{"compound": "MoTe5O18", "space_group": "P21", "method": "r2SCAN+rVV10", "density [g/cm³]": 5.92, "energy above competing phases [meV/atom]": 20, "cohesive energy [eV/atom]": 4.07}
{"compound": "H2K10La9NaO18", "space_group": "C2/m", "method": "DFT-r2SCAN", "density [g/cm³]": 4.36, "energy above competing phases [meV/atom]": 42, "cohesive energy [eV/atom]": 5.09}
{"compound": "N12NaNb6S6Ti3Zr6", "space_group": "P-62m", "method": "DFT-r2SCAN", "density [g/cm³]": 5.72, "cohesive energy [eV/atom]": 6.42, "states at Fermi level [per eV per atom]": 0.213}
{"compound": "HfN5Sc5", "space_group": "C2/m", "method": "r2SCAN+rVV10", "density [g/cm³]": 5.74, "energy above competing phases [meV/atom]": 28, "cohesive energy [eV/atom]": 6.74, "states at Fermi level [per eV per atom]": 0.28}